Computed values

Na₂CdS₂ [Pbcn, orthorhombic], temperature: 800 by PET-MAD => mean linear thermal expansion from 300 K to 800 K in dynamics under a universal potential 25.1 10⁻⁶/K, largest less least expansion among the cell's axes, from 300 K to 800 K, in dynamics under a universal potential 82.4 10⁻⁶/K
KB₂PH₈ [Imm2, orthorhombic] by GGA-PBE => calculated least direct gap 5.24 eV
Ba₄HfTi₃O₁₂ [R3m, rhombohedral], temperature: 300, doping: 20 by r2SCAN meta-GGA => complexity factor with 10²⁰ electrons per cm³ at 300 K 3.3, ratio of the best axis's peak power factor with electrons at 300 K to the worst axis's at that doping 1.0, complexity factor with 10²⁰ holes per cm³ at 300 K 6.1, ratio of the best axis's peak power factor with holes at 300 K to the worst axis's at that doping 1.0
Na₄RhH₅ [I4, tetragonal] by r2SCAN meta-GGA => density 2.62 g/cm³, energy above competing phases 78 meV/atom, cohesive energy 2.41 eV/atom, states at Fermi level 0.15 per eV per atom
γ-manganese(IV) oxide [C2/m, monoclinic] by r2SCAN+U => formation energy -1.83 eV per atom; vs expt.: MnO2 (pyrolusite, P42/mnm): formation enthalpy = -520.9 kJ/mol (298 K)
KBiAs [C2/m] by HSE06 hybrid DFT => calculated band gap 0.00 eV
Fr₂MnF₅ [C2, monoclinic] by r2SCAN+U+rVV10 => density 6.37 g/cm³, energy above competing phases 9 meV/atom
Li₂NbO₂F [P6₃/mmc, hexagonal] by r2SCAN meta-GGA => magnetic moment 0.00 μB per atom
La2Co3I [P-3m1] by r2SCAN meta-GGA => density 6.72 g/cm³, energy above competing phases 2 meV/atom, cohesive energy 4.39 eV/atom, states at Fermi level 0.51 per eV per atom
FeCo₂B₃ [Pnma, orthorhombic] by r2SCAN meta-GGA (remark: the magnetic order is undecided) => magnetic moment 0.20 μB per atom
Mg2Ni2H [P4/mmm] by GGA-PBE => formation energy -0.18 eV per atom
YCr₄P₂ [P4₂/mnm, tetragonal] by r2SCAN meta-GGA => formation energy -0.61 eV per atom
CoAs [Pnma] by r2SCAN with spin-orbit coupling in second variation => orbital moment of the most magnetic atom in r2SCAN 0.010 μB
MnOsO4 [P21/c] by r2SCAN+U => volume 10.7 Å³ per atom
ZrTa3O6 [R-3] by r2SCAN meta-GGA => bulk modulus 153 GPa
RbInO₂ [R3̄m, rhombohedral] by HSE06 hybrid DFT => calculated least direct gap 3.89 eV
Tl₄TiTe₄ [P2₁/c, monoclinic] by HSE06 hybrid DFT => calculated band gap 2.04 eV
In₄PbBi₅ [I4̄, tetragonal] by r2SCAN meta-GGA => volume 40.0 Å³ per atom
NaMgN [P6₃/mmc, hexagonal] by r2SCAN meta-GGA => magnetic moment 0.00 μB per atom
ScCrP [P4/nmm, tetragonal] by r2SCAN meta-GGA => largest atomic moment 2.92 μB, magnetisation 0.00 T, size of the spin polarisation at Fermi level 0.0 %, lead of parallel spins over the best other order -392 meV per magnetic atom
Cs₂TlVS₄ [I4̄2m, tetragonal] by GGA-PBE => volume 34.0 Å³ per atom
Na5TlSe4 [I222] by r2SCAN+rVV10 => formation energy -1.00 eV per atom
Cu₃MoCl₆ [P31m, trigonal] by r2SCAN+U+rVV10 => magnetic moment 0.00 μB per atom
Bi2O2(NO2)Cl [Cmm2] by r2SCAN meta-GGA => density 6.90 g/cm³, energy above competing phases 127 meV/atom, cohesive energy 3.66 eV/atom
Mn₃Fe₄Co [R3̄m, rhombohedral] by r2SCAN meta-GGA => formation energy 0.15 eV per atom
CsAcI₄ [P2/c, monoclinic] by GGA-PBE => formation energy -1.57 eV per atom
KCrOsO₆ [Imma, orthorhombic] by r2SCAN+rVV10 => volume 13.4 Å³ per atom
Tl₄GeS₄ [Cc, monoclinic] by r2SCAN meta-GGA => formation energy -0.51 eV per atom
Na₃FePtO₅ [C2/m, monoclinic] by r2SCAN+U => volume 11.1 Å³ per atom
Li8B7 [P-6m2] by GGA-PBE => volume 10.1 Å³ per atom
Hg₂GeTe₄ [I4̄, tetragonal] by r2SCAN+rVV10 => shear modulus 16 GPa, Young's modulus 42 GPa
LiFeO₂ (lithium iron dioxide) [Immm, orthorhombic] by r2SCAN+U => largest atomic moment 3.66 μB, magnetisation 0.00 T, lead of parallel spins over the best other order -283.7 meV per magnetic atom; vs expt.: LiFeO2 (tetragonal, I41/amd): ordered moment = 4.5 μB (for Fe, 77 K)